bare Rh(111), N atom (in C6H18N3Si; bonded to 2 C and Si) of reacted SiH(NMe2)3 (split into C6H18N3Si (on Rh) and H (on Rh)), coverage 1.01 per nm² by PBEsol ΔSCF on r2SCAN+rVV10 geometries (remark: not checked against measurements; other products may be lower; the hole is probably overscreened in this small cell) -> N 1s core-level shift relative to N bonded to 2 C and Si in gas-phase SiH(NMe2)3, with the work function of the adsorbate-free surface added -0.19 eV
adsorbate-free Mo(110), N atom (in C2H6N; bonded to 2 C, and to 2 Mo of the surface) of the adsorbed product of the step Ti(NMe2)4 → Ti(NMe2)3* + NMe2*, areal coverage of 0.89 per square nanometer by RPBE ΔSCF on r2SCAN+rVV10 geometries (remark: not checked against measurements; the product may have lower forms) -> N 1s core-level shift (CLS) from N bonded to 2 C and one Ti in an isolated TDMAT molecule, referred to the vacuum level by adding the adsorbate-free slab's work function 0.21 eV
hydroxylated α-cristobalite SiO₂(101) (single silanols, 4.9 OH/nm²), N atom (in C16H41N4Nb; bonded to H, 2 C and Nb; donating an H bond to O; N-C 1.49 Å, N-Nb 2.38 Å) of reacted Nb(NtBu)(NEt2)3 (turned into C16H41N4Nb (with H2 from the slab, on O)), areal coverage of 0.61 per square nanometer by PBEsol ΔSCF on r2SCAN+rVV10 geometries (remark: not checked against measurements; other products may be lower) -> core-level N 1s binding-energy shift (relative to N bonded to 2 C and Nb in gaseous Nb(NtBu)(NEt2)3) 2.54 eV
adsorbate-free Ru(0001), N atom (in H3N2; bonded to 2 H and N, and to Ru of the surface) of the adsorbed product of the step N2H4 → NHNH2* + H* (N2H4 dissociates at a bond to H), areal coverage of 0.99 per square nanometer by r2SCAN ΔSCF on r2SCAN+rVV10 geometries (remark: not checked against measurements; the product may have lower forms) -> N 1s XPS chemical shift vs. N bonded to 2 H and N in N₂H₄ vapor with the adsorbate-free substrate's work function added -0.45 eV, N 1s core-level shift in the initial-state approximation (referenced to N bonded to 2 H and N in gas-phase N₂H₄, with the pre-adsorption work function added) 3.26 eV, final-state part of ΔBE(N 1s) vs. N bonded to 2 H and N in N₂H₄(g) (work function Φ of the adsorbate-free surface added) -3.71 eV
wurtzite GaN [P63mc], F on N's site next to Sn on Ga's site, charge +1, atom: N with 3 Ga at 1.93 to 1.95 Å and 1 Sn at 2.12 Å, 2.1 Å from the defect by PBEsol ΔSCF on r2SCAN geometries (remark: such values missed their lab check) -> ΔBE(N 1s) vs. defect-free bulk 0.20 eV
clean (100) surface of silicon with p(2×2) ordering of buckled dimers, N atom (bonded to 2 C and Ti, and to Si of the surface; one of 2 alike) of intact adsorbed Ti(NMe2)4, areal coverage of 0.85 per square nanometer by PBEsol ΔSCF on r2SCAN+rVV10 geometries (remark: not checked against measurements; partly dissociated, with a bond stretched by over 18%) -> N 1s core-level shift (CLS) referenced to N bonded to 2 C and Ti in a free Ti(NMe2)4 molecule 1.27 eV
Al₀.₂₅Ga₀.₇₅N/Si₃N₄ heterostructure formed on the polar surfaces of Al₀.₂₅Ga₀.₇₅N, N atom (bonded to 3 Si at 1.61 to 1.72 Å; 3.4 Å from the defect's centre; 5.6 Å into the amorphous Si3N4 from the interface at the N face (000-1) of Al0.25Ga0.75N) at an N vacancy (charge -1; 3.4 Å into the amorphous Si3N4 from the interface at the metal face (0001) of Al0.25Ga0.75N) in a stack by HSE06 ΔSCF (remark: atoms' shifts narrowly missed their lab check; one small model of the interface) -> N 1s CLS vs. the same atom with the defect absent -0.89 eV
alpha-Al2O3 [R-3c], Cl on O's site next to N on O's site, charge 0, atom: N with 4 Al at 1.83 to 1.92 Å, part of the defect by r2SCAN ΔSCF (remark: such values missed their lab check) -> N 1s core-level binding energy shift relative to substitutional N on the O site in charge state -1 0.60 eV, initial-state contribution to the N 1s core-level shift relative to substitutional N on the O site in charge state -1 0.72 eV, core-hole screening contribution to the N 1s binding-energy shift with respect to substitutional N_O with charge -1 -0.12 eV
bare (1̄11) surface of monoclinic HfO₂, N atom (bonded to H and 2 Si, and to Hf of the surface) of intact adsorbed SiMe3(NHSiMe3), areal coverage of 0.76 per square nanometer by HSE06 ΔSCF on r2SCAN+rVV10 geometries (remark: not checked against measurements; at best metastable, as a reacted form is lower) -> core-level N 1s binding-energy shift (relative to N bonded to H and 2 Si in gaseous SiMe3(NHSiMe3)) 0.66 eV
cubic Sc2O3 [Ia-3], N on O's site next to a vacancy of O, charge +1, atom: N with 4 Sc at 1.99 to 2.29 Å, part of the defect by PBEsol ΔSCF on r2SCAN geometries (remark: such values missed their lab check) -> N 1s core-level binding energy shift relative to substitutional N on the O site in charge state -1 0.75 eV
amorphous InGaZnO4 with 6.9 OH per nm², N atom (bonded to 2 C and Ti, and to Ga of the surface) of intact adsorbed Ti(NMe2)4, coverage 0.86 per nm² by PBEsol ΔSCF on r2SCAN+rVV10 geometries (remark: not checked against measurements; one small patch, and a learned potential made the glass; the surface is metastable, as it has a lower form) -> N 1s core-level shift (CLS) referenced to N bonded to 2 C and Ti in a free Ti(NMe2)4 molecule 0.36 eV
β-N₄Si₃ [P6₃/m], Al–C defect pair (Al_Si–C_N), charge 0, on the N site with 3 Si at 1.73 Å, atom: N with 2 Si at 1.66 to 1.68 Å and 1 Al at 1.82 Å, 1.8 Å from the defect by r2SCAN ΔSCF (remark: such values missed their lab check) -> N 1s core-level shift relative to the same site in the perfect crystal -0.99 eV, N 1s core-level binding energy shift relative to the average over N sites in the perfect crystal -0.88 eV, initial-state component of the nitrogen 1s XPS chemical shift, referenced to the same crystallographic site in the defect-free host -1.05 eV, final-state relaxation contribution to the N 1s BE shift from the perfect-lattice value at the same site 0.06 eV
sinoite (N₂OSi₂), F–vacancy defect pair (F_O–V_O), charge +1, atom: N with 3 Si at 1.68 to 1.75 Å, 2.7 Å from the defect by PBEsol ΔSCF on r2SCAN geometries (remark: such values missed their lab check) -> ΔBE(N 1s) vs. defect-free bulk 0.97 eV
adsorbate-free Cu(111), N atom (bonded to 2 C and Si) of intact adsorbed SiH3(NiPr2), areal coverage of 1.14 per square nanometer by PBEsol ΔSCF on r2SCAN+rVV10 geometries (remark: not checked against measurements; at best metastable, as a reacted form is lower) -> N 1s binding energy shift relative to N bonded to 2 C and Si in gas-phase SiH₃(NiPr₂), with the work function of the adsorbate-free surface added -0.70 eV
(111) face of TiN with a full O adlayer, one-third H-capped, occupying the positions of the missing next N layer, N atom (in C6H20N3Sn, which has no bond to the surface; bonded to 2 C and Sn) of reacted Sn(NMe2)4 (split into C6H20N3Sn (with H2 from the slab, with no bond to the surface) and C2H7N (with H from the slab, with no bond to the surface)), areal coverage of 1.08 per square nanometer by RPBE ΔSCF on r2SCAN+rVV10 geometries (remark: not checked against measurements; an idealized termination; other products may be lower; the hole is probably overscreened in this small cell; a charge-transfer final state, so the main line may lie higher) -> vacuum-referenced N 1s binding-energy shift (using the adsorbate-free surface work function) relative to N bonded to 2 C and Sn in gaseous Sn(NMe2)4 -1.32 eV
wurtzite AlN [P63mc], Si on Al's site next to a vacancy of Al, charge -2, atom: N with 1 Si at 1.68 Å and 2 Al at 1.83 to 1.84 Å, 1.7 Å from the defect by r2SCAN ΔSCF (remark: such values missed their lab check) -> ΔBE(N 1s) vs. defect-free bulk -1.59 eV, initial-state N 1s binding-energy shift with respect to the pristine crystal -1.61 eV, final-state contribution to the N 1s core-level shift relative to the perfect crystal 0.02 eV
OH-terminated m-ZrO₂(1̄11) (4.5 bridging OH nm⁻²), N atom (in C6H17N2OZr; bonded to 2 C and Zr, and to Zr of the surface) of the adsorbed product of the step O-Zr(NEtMe)3* + H2O → O-Zr(NEtMe)2(OH)* + HNEtMe (earlier: Zr(NEtMe)4 binds at O-H and loses NEtMe as HNEtMe), areal coverage of 0.75 per square nanometer by r2SCAN ΔSCF on r2SCAN+rVV10 geometries (remark: not checked against measurements; the product may have lower forms) -> N 1s BE shift (ref. N bonded to 2 C and Zr in TEMAZ gas) 0.05 eV, initial-state part of the N 1s shift (relative to N bonded to 2 C and Zr in gaseous Zr(NEtMe)4) 0.99 eV, final-state (screening) part of the N 1s shift (relative to N bonded to 2 C and Zr in gaseous Zr(NEtMe)4) -0.94 eV
Si(111)–Si₃N₄ interface, N atom (bonded to 3 Si at 1.75 to 1.83 Å; 5.5 Å into the amorphous Si3N4 from the interface) in a stack by r2SCAN ΔSCF on HSE06 geometries (remark: atoms' shifts narrowly missed their lab check; one small model of the interface) -> N 1s core-electron binding energy shift (ΔCEBE), with the a-Si₃N₄ interior average set to zero 0.39 eV